Compound, Symmetry, System, Theory, Remark, Result
diffusion of the interstitial O along the (211) twin boundary in C11b WSi2, -, -, PBEsol, not checked against measurements, "ΔE_seg (reference: same defect in bulk WSi₂, negative = segregation favored) -2.10 eV"
"silanol-terminated SiO₂(101) in the α-cristobalite structure, αOH = 4.9 OH/nm² (single silanols only)", -, "reaction O-WF5* + BEt3 → O-WEtF4* + BEt2F (ligand swap with a co-reactant; following O-H* + WF6 → O-WF5* + HF; the grafted W is bonded to one O of the surface), surface supercell of 1.63 nm²", RPBE//r²SCAN+rVV10, not checked against measurements, "activation barrier relative to the adsorbed state 1.84 eV; ETS − E(separated reactants) 2.30 eV; barrier for the back reaction of the adsorbed products 1.26 eV; ΔE‡_overall, largest rise from any state to a subsequent one, desorption step included 2.30 eV"
Ru(0001)-(2×2) with 0.25 ML of O in hcp sites, -, "surface O atom (bonded to 3 Ru, and to Al of the adsorbate; 0.1 Å above the adsorbate-free surface's top heavy atom) beside intact adsorbed AlH3(NMe3), adsorbate coverage of 0.99 per nm²", PBEsol ΔSCF on r²SCAN+rVV10 geometries, "its lab check passed, but had no case like this; at best metastable, as a reacted form is lower", "binding energy of the O 1s photoemission line (zero at the Fermi level, calibrated using one measured line) 530.67 eV"
adsorbed NH₂ on bare Mo(110), -, associative (non-dissociative) adsorption at 0.89 nm⁻², RPBE, the same calculation in r2SCAN+rVV10 missed its lab check, E_ads (negative for stable adsorption) -3.24 eV
the gas-phase ion-pair formation e⁻ + GaCl2(NC4H8) → GaCl2⁻ + NC4H8⁺ (rearranged) + e⁻, -, ligand: pyrrolidino, r²SCAN-D4//ωB97X-D3(BJ), not checked against measurements, thermodynamic threshold (T = 0 K) 5.28 eV
α-Al2O3, R-3c, "vacancy of Al next to interstitial H, charge 0, spin 1, about C1 symmetry, nucleus: O with 3 Al at 1.87 to 1.99 Å, with the most spin", HSE06, the ground state is unsure, ¹⁷O hyperfine coupling (Axx + Ayy + Azz)/3 -26.4 MHz; A_dip(¹⁷O) (A∥ = A_iso + 2A_dip) -62.1 MHz; ¹⁷O CQ -13.1 MHz; quadrupolar asymmetry parameter ηQ 0.19; integrated spin magnetization in the atom's Voronoi volume 0.802 electrons; integrated s spin density inside the atomic PAW sphere 0.012 electrons
reaction MoI₄* + H* → MoI₃* + HI* on Si-terminated tetragonal MoSi₂(112), -, -, r²SCAN+rVV10//rev-vdW-DF2, this method puts whole depositions too far uphill, ΔrE for separately adsorbed species 0.03 eV
amorphous In-Ga-Zn oxide (In:Ga:Zn = 2:1:2), -, "H atom (of a hydroxyl; nearest O at 1.020 and 1.52 Å; its O has Ga at 1.88 Å (which has 4 O), Zn at 2.03 Å (4 O), Zn at 2.14 Å (6 O)) at interstitial H (charge +1; as a hydroxyl; nearest metals Ga at 2.3 Å, Ga at 2.3 Å, Zn at 2.7 Å, In at 2.8 Å and Zn at 3.0 Å)", HSE06 on r²SCAN geometries, "such values missed their lab check, which had only other elements; a learned potential made the glass", quadrupolar coupling C_Q(²H) 0.148 MHz; ηQ 0.04